First-principles data

## Ru(0001) + 7.9 Cl/nm² (adsorbed on the bare surface), removal of one surface atom as RuCl3(g), 0.76 nm² cell
RPBE//r2SCAN+rVV10 results
remark: not checked against measurements; an upper bound
lowest removal energy found among the sites, with any ligands supplied by the surface: 4.59 eV

## cubic SrTiO3 [Pm-3m], C on Ti's site
r2SCAN results
nearest-neighbour C–O distance, charge state +4: 1.29 Å
C dopant offset from the lattice site at q = +4: 1.05 Å
nearest-neighbour C–O distance, charge state 0: 1.29 Å
C dopant offset from the lattice site at q = 0: 1.03 Å

## CHCHCHC adsorbed on Ir(111)
r2SCAN+rVV10//rev-vdW-DF2 results
remark: the same calculation in rev-vdW-DF2 missed its lab check
formation energy with CH₄(g) and H₂(g) as reference states: 3.82 eV

## gas-phase reaction WCl6 + SiH4 → WHCl5 + SiH3Cl
transition-state theory on ωB97M-V results
remark: not checked against measurements
log10 of the pseudo-first-order rate coefficient (s⁻¹) at 200 °C under 100 Pa of the co-reactant: -5.6
log10 of the pseudo-first-order rate coefficient (s⁻¹) at 300 °C under 100 Pa of the co-reactant: -3.9
log10 of the pseudo-first-order rate coefficient (s⁻¹) at 400 °C under 100 Pa of the co-reactant: -2.7

## bare C54-TiSi2(001), inhibitor layer of pyridine (bound by pyridine → C5H4N* + H*), 1.57 nm² cell
RPBE//r2SCAN+rVV10 results
remark: r2SCAN+rVV10 missed its lab check on layers' densities and losses; the slab has a lower form
coverage-dependent reaction energy per added molecule (3.8 to 4.5 molecules per nm²): 2.49 eV

## single-layer α-In₂Se₃, at -4% biaxial strain, in a form that is polar, but stacked as AbBaC, on the polar form's lattice
LDA results
remark: not checked against measurements
ΔE relative to the polar phase: 19.74 meV per 5-atom cell

## monoclinic hafnium oxide, N-on-O substitution neighboring a Si-on-Hf substitution, charge -1, at a 4-fold site of O, C1 symmetry, atom: the defect's Si, with 3 O and 1 N as neighbours
r2SCAN results
Einstein frequency along the stiffest axis (all other atoms fixed): 603 cm-1
middle principal Einstein frequency of the atom with the rest of the lattice held fixed: 596 cm-1
lowest vibrational wavenumber from the single-atom partial Hessian (all other atoms frozen): 506 cm-1

## rutile germanium dioxide, N-on-O substitution neighboring an O vacancy, charge +2, spin 1/2, about C2v symmetry
HSE06 results
N↑ − N↓ summed over all Ge atoms: -0.03 electrons
N↑ − N↓ summed over all N atoms: 0.89 electrons
N↑ − N↓ summed over all O atoms: 0.13 electrons

## amorphous InGaZnO₄ (a-InGaZnO₄), Zn atom (bonded to 4 O at 1.94 to 2.06 Å), defect-free, quenched sample 4
HSE06 on r2SCAN geometries results
remark: such values missed their lab check; a learned potential made the glass
⁶⁷Zn C_Q: 19.3 MHz

## hexafluorobutadiene adsorbed on bare AlN(10-10), coverage 1.08 per nm², reacted: split into 3 × F (on Al) and C4F3 (on Al and N), 3 C-F bonds opened
r2SCAN+rVV10 results
remark: not checked against measurements; other products may be lower
energy change on reactive adsorption of the gas-phase molecule (negative if exothermic): -9.69 eV

## the gas-phase dissociative electron attachment e⁻ + AlMePh → AlPh⁻ + CH3
PBE0-D3(BJ)//ωB97X-D3(BJ) results
remark: not checked against measurements
reaction threshold energy from thermochemistry at 0 K: 1.56 eV

## orthorhombic Hf0.5Zr0.5O2 between TiN(111) electrodes with 5.6 more O per nm², O atom (bonded to 2 Zr at 2.03 to 2.09 Å and 1 Hf at 2.05 Å; 3.8 Å into the orthorhombic Hf0.5Zr0.5O2 from the electrode's outer plane that the polarization points away from) in a stack
PBEsol ΔSCF on r2SCAN geometries results
remark: atoms' shifts narrowly missed their lab check; one small model of the interface; the oxide has a head-to-head domain wall; the oxide's binding energies are probably too high
oxygen 1s photoelectron binding energy E_b below the Fermi level, calibrated to one experimental reference line: 531.28 eV